First-principles data

Formula, Symmetry, Case, Method, Remark, Result
GaN, -, "Si_N center, spin-polarized, total moment 0 μB at charge state +3 and 1 μB at charge state +2", HISS, it has rearranged away from the named sites; one charge is never the lowest (negative U); the same atoms are lower as another defect, mass-weighted displacement ΔQ between the charge states (+3/+2) 2.57 amu^½ Å; largest displacement of an atom between the charge states (+3/+2) 0.18 Å
gas-phase electron-impact dissociative ionization e + NbCl₂ → NbCl⁺ + Cl + 2e, -, -, PBE0-D3(BJ)//ωB97X-D3(BJ), not checked against measurements, thermochemical threshold energy at 0 K 12.21 eV
loss of H⁺ from [VO(C₂HO₄)(OH)(H₂O)₂]⁺ to give [VO(C₂O₄)(OH)(H₂O)₂] in water, -, "ligand, in any protonation state: oxalate", LC-ωPBE-D3(BJ)/SMD//B3LYP-D4 with no outer waters and a literature proton hydration energy, the same calculation in ωB97M-V/SMD missed its lab check; the method's mean absolute error on like measurements is 4.1 log units, pKa at 25 °C -9.3
amorphous InGaZnO₄ quenched at 3 K/ps, -, "Ga atom (bonded to 4 O; 3.38 Å from the defect) at interstitial H (charge -1; as a hydroxyl; nearest metals Ga at 2.4 Å, Zn at 2.5 Å, Zn at 2.6 Å, In at 2.7 Å and In at 2.8 Å)", HSE06 on r2SCAN geometries, "such values missed their lab check; a learned potential made the glass; metals trap two of the electrons, and in HSE06 such forms are almost never as stable as charge +1; includes a lasting rearrangement of the glass; the sign means little, as η is near 1", quadrupole coupling C_Q of ⁷¹Ga -19.9 MHz
near-interface oxygen vacancy in a-HfO₂/a-InGaZn₄O₇, -, "z = 0.6 Å into amorphous InGaZn₄O₇, with z = 0 at interface 1", DFT-r2SCAN, one site in one model; one charge is only metastable; the glass itself may hold the carrier; a nearby site is lower; a lower state of another sort isn't counted; includes a wider rearrangement of the stack; a lower structure may be missing; the same calculation in HSE06 missed its lab check, transition level above valence band of amorphous InGaZn4O7 (+2/0) 1.98 eV
clean monoclinic HfO₂(-111), -, "ordered monolayer of the sulfonic acid C18H38O3S (R-SO3H → RSO3* + H*, R = octadecyl, H* on a surface anion), Γ = 2.29 molecules nm⁻², 1/cell", optB88-vdW on rev-vdW-DF2 geometries, this kind of calculation missed its lab check; such changes were mostly too negative, "change in work function on coating (the step in the vacuum level, with no band bending) -1.31 eV"
MgO, Fm-3m, "vacancy of Mg next to interstitial H, charge -1, C4v symmetry, atom: the defect's H, with 1 O as neighbours", DFT-r2SCAN, -, distance H···O (to the nearest acceptor that the O-H faces) 2.44 Å; distance O···O (to the nearest acceptor that the O-H faces) 2.99 Å; angle O-H···O (to the nearest acceptor that the O-H faces) 115 degrees
"monoclinic (P21/c) ZrO2 with Sr on 6.25% of the cation sites and compensating vacancies on 3.12% of the O sites, with the dopants filling adjacent cation planes in turn, normal to the polar phase's b axis", -, "stress-free, Zr30Sr2O62 cell", DFT (LDA), not checked against measurements, shortest edge of the pseudocubic cell 5.086 Å; middle edge of the pseudocubic cell 5.210 Å; longest edge of the pseudocubic cell 5.256 Å